DFT results

Q: What does transition-state theory on HSE06-D3(BJ)//r2SCAN+rVV10 with a ωB97M-V cluster correction give for the etch step (*N)2(*NH)GeF + HCl(g) → (*N)2GeClF···*NH2 (HCl adding across the Ge-N back bond (to *NH); Ge in place of the reacting Si atom) on (0001)-oriented β-Si3N4 covered by NH2 and NH species at respective areal densities of 6.0 and 6.0 per nm² (1.50 nm² cell) (remark: r2SCAN+rVV10 missed its lab check on barriers; a higher saddle may lie on the way; a proton is already shared or passed in the adsorbed state)?
A: The log₁₀[k(25 °C)/s⁻¹] for reaction from the adsorbed complex is -8.4, the log₁₀[k(250 °C)/s⁻¹] for reaction from the adsorbed complex is 0.8 and the log₁₀[k(600 °C)/s⁻¹] for reaction from the adsorbed complex is 5.8.

Q: What does transition-state theory on RPBE//r2SCAN+rVV10 give for the etch step (*Ge)(*GeH)2Ge(OH) + H2O(g) + NH3(g) → (*Ge)(*GeH)Ge(OH)2 + *GeH2 + NH3(g) (H2O breaking the Ge-Ge chain bond, with NH3 as the proton's relay) on H-terminated Ge(110) (one H per surface Ge atom) (1.36 nm² cell) (remark: r2SCAN+rVV10 missed its lab check on barriers)?
A: The log₁₀[k(25 °C)/s⁻¹] for reaction from the adsorbed complex is -27.0 and the log₁₀[k(250 °C)/s⁻¹] for reaction from the adsorbed complex is -10.5.

Task: estimate the transition-state theory on RPBE//r2SCAN+rVV10 result for the etch step (*O)3Si(OH) + HF(g) → (*O)2SiF(OH) + *OH (HF breaking the Si-O back bond, with a neighbouring group of the surface as the proton's relay) on amorphous SiO2 with 1.4 × 10¹⁴ free OH groups/cm² (at the Si that starts bonded to O at 1.62, O at 1.64, O at 1.64 and O at 1.66 Å, whose 1.64 Å bond breaks, 1.45 nm² cell) (remark: r2SCAN+rVV10 missed its lab check on barriers; one patch of a glass that a learned potential made; one site of one small amorphous model; other bonds change too; the surface is metastable, as it has a lower form).
Answer: log₁₀[k(25 °C)/s⁻¹] for reaction from the adsorbed complex -16.3

Task: estimate the transition-state theory on HSE06-D3(BJ)//r2SCAN+rVV10 result for the reaction Si-H* + Zr(NMe2)4 → Si-NMe2* + ZrH(NMe2)3 (ligand's swap with surface hydrogen) on H/Si(100)-(2×1) with one H at each end of every dimer (1.18 nm² cell) (remark: not checked against measurements; the products lie above the transition state).
Answer: log10(k_f/s⁻¹) at 100 °C starting from the adsorbed pre-reaction complex 3.0, log10(k_f/s⁻¹) at 200 °C starting from the adsorbed pre-reaction complex 5.0, log10(k_f/s⁻¹) at 300 °C starting from the adsorbed pre-reaction complex 6.3 and log10(k_f/s⁻¹) at 400 °C starting from the adsorbed pre-reaction complex 7.2